Task: estimate the DFT-r2SCAN result for the (13-3) face of Hg3SeS2 (Cc).
Answer: surface energy per unit area 0.23 J/m²

Task: estimate the r2SCAN+rVV10 result for the (111) surface of Ca4S3 (I-43d) (remark: perhaps lowered by a distortion).
Answer: surface energy per unit area 0.45 J/m²

Q: What does DFT-r2SCAN give for the (11-1) face of In2Mg3Se6 (C2/m)?
A: The surface energy per unit area is 0.34 J/m².

Q: What does DFT-r2SCAN give for the (001) face of ZnRbPO4 (P2_1)?
A: The surface energy per unit area is 0.60 J/m².

Task: estimate the r2SCAN+rVV10 result for the (010) face of Cd3Te2S (Cc).
Answer: surface energy per unit area 0.42 J/m²

Task: estimate the DFT-r2SCAN result for the (0001) face of Hf2NdN3 (P-3m1).
Answer: surface energy per unit area 1.87 J/m²

Q: What does r2SCAN+rVV10 give for the (11-23) surface of TlSn2Se3 (P-3m1) (remark: perhaps lowered by a distortion)?
A: The surface energy per unit area is 0.33 J/m².

Q: What does r2SCAN+rVV10 give for the (10-11) surface of PbSnTe2 (R-3m)?
A: The surface energy per unit area is 0.40 J/m².

Q: What does r2SCAN+rVV10 give for the (110) face of In8Se (I4/mmm)?
A: The surface energy per unit area is 0.42 J/m².

Task: estimate the r2SCAN+rVV10 result for the (123) face of kesterite SnBeCu2S4 (remark: may be polar).
Answer: surface energy per unit area 0.74 J/m²

Task: estimate the DFT-r2SCAN result for the (110) face of Al3Mn (I4/mmm).
Answer: surface energy per unit area 1.18 J/m²

Task: estimate the DFT-r2SCAN result for the (102) surface of Cd6In (P4/mmm).
Answer: surface energy per unit area 0.42 J/m²